| Formula | Symmetry | observed | Functional | Remark | Result |
|---|---|---|---|---|---|
| orthorhombic magnesium silicon nitride(110) | - | - | r2SCAN | may be polar | E_surf 2.43 J m-2 |
| Sr3CrO6 | Cmc21 | - | HSE06 | - | calculated band gap 1.27 eV |
| barium metasilicate | P2_1/c | - | HSE06 | - | calculated Eg (direct) 6.49 eV |
| NaBaY(BO3)2 | R-3 | - | r2SCAN | - | bulk modulus K 72 GPa |
| CdSiAsP | Cc | - | r2SCAN | - | bulk modulus K 75 GPa |
| Th3C2Cl | P63/mmc | - | the Boltzmann equation for a metal (on r2SCAN's electron-phonon coupling, with PBEsol's spin-orbit correction) | - | electronic mean free path ℓ at T = 300 K from r²SCAN, with any spin–orbit coupling correction included 2.5 nm; ρph(300 K) from r2SCAN with any SOC correction 106.50 μΩ cm; r2SCAN resistivity of a square wire of width 8 nm at 300 K, including any spin-orbit correction 98.4 μΩ cm; Drude scattering time τ at 300 K 5.51 fs; ρ_max/ρ_min over directions (r2SCAN, SOC-corrected where applicable) 2.77; phonon-limited resistivity at 300 K along the most conductive direction (r2SCAN, with any spin-orbit correction) 83.81 μΩ cm |
| chromium gallium carbide MAX phase | P6_3/mmc | density 6.81 g/cm³ (theoretical density from lattice parameters) | PBEsol | - | density ρ 7.17 g/cm³; total DOS at the Fermi energy 0.74 per eV per atom |
| BaFe2OS2 | Pmmn | - | r2SCAN | - | density ρ 4.48 g/cm³; E_compound − E_competing phases 16 meV per atom; cohesive energy 4.85 eV atom⁻¹ |